Simulation summary

Task: estimate the r2SCAN result for Mg5STe4 in R3m.
Answer: hole effective mass mh* harmonically averaged over directions 0.545 mₑ

Q: What does GW (G0W0 from r2SCAN) give for cubic Au3TaSe4 in P-43m?
A: The calculated energy band gap is 1.00 eV.

Task: estimate the GFN1-xTB (tight binding) result for cubic CaZnGa4O8 in F-43m.
Answer: compression modulus 99 GPa

Q: What does PBEsol give for tetragonal RbLiS in P4/nmm?
A: The formation enthalpy is -1.23 eV/atom.

Q: What does GW (G0W0 from HSE06) give for triclinic MgBi4O8 in P-1 ((001) plane strained biaxially by +2%, remaining dimensions unchanged)?
A: The calculated minimum direct energy gap is 2.569 eV.

Task: estimate the GW (G0W0 from r2SCAN) result for trigonal Hg2Mg4SeTe5 in P3m1 (+1.6% strain along [11-20], no Poisson relaxation).
Answer: calculated minimum direct energy gap 0.742 eV

Q: What does r2SCAN give for BaSrZnN2 in I4mm?
A: The V/N is 20.9 Å³ per atom.

Q: What does PBEsol give for rhombohedral Ge7S5SeTe in R3m?
A: The elastic stiffness constant C33 is 56.84 GPa, the elastic stiffness constant C44 is 43.64 GPa, the VRH Poisson's ratio is 0.229, the longitudinal sound velocity vl (polycrystalline) is 4.341 km s⁻¹, the transverse acoustic velocity vT in polycrystalline form is 2.575 km s⁻¹ and the θD from the mean sound velocity is 309.6 K.

Task: estimate the r2SCAN result for SnSi2 in I-4m2.
Answer: V/N 24.6 Å³ per atom

Task: estimate the HISS result for hexagonal Sc3ZnC in P6_3/m (fixed Sc3ZnO cell).
Answer: average DOS within approximately ±0.2 eV of the Fermi level 0.485 states/eV per atom

Q: What does PET-OMat-S (machine-learned potential) give for hexagonal Ta2Sn in P6_3/mmc?
A: The lowest zone-center optical phonon frequency (negative if imaginary) is -100.6 cm^-1.

Task: estimate the HSE12 result for hexagonal IrPd in P-6m2.
Answer: elastic stiffness constant C13 208.5 GPa, elastic stiffness constant C33 364.1 GPa, elastic stiffness constant C44 19.45 GPa, VRH Poisson's ratio 0.418, longitudinal sound velocity vl (polycrystalline) 4.494 km s⁻¹ and transverse acoustic velocity vT in polycrystalline form 1.684 km s⁻¹

Q: What does r2SCAN+rVV10 give for rhombohedral ordered MoS0.5Se0.5Te in R3m ((0001) biaxial strain, ε = -2.4%)?
A: The calculated energy band gap is 0.75 eV.

Q: What does SG4 give for orthorhombic SrAgSi3 in Fmm2?
A: The V/N is 19.1 Å³ per atom.

Q: What does PBEsol give for Sr3Ca5As4 in C2?
A: The V/N is 28.4 Å³ per atom.

Task: estimate the r2SCAN result for Cs4SiGeS6 in Cm (at 4 GPa).
Answer: lowest zone-center optical phonon frequency (negative if imaginary) 21.75 cm^-1